Calculated properties

amorphous InGaZnO4 cooled from the melt at 270 K/ps, O atom (bonded to 2 In, 1 Ga and 1 Zn at 1.92 to 2.37 Å), melt-quench model no. 8, without defects / HSE06 on r2SCAN geometries (remark: such values missed their lab check; a learned potential made the glass; the sign means little, as η is near 1) / quadrupole coupling C_Q of ¹⁷O -2.55 MHz